r²SCAN run on trigonal Rb4Au3Sb2 (P-3m1, no. 164) finished: formation energy = -0.46 eV/atom
r²SCAN run on tetragonal Sr2InCl3F2 (I4/mmm, no. 139) finished: formation energy = -2.86 eV/atom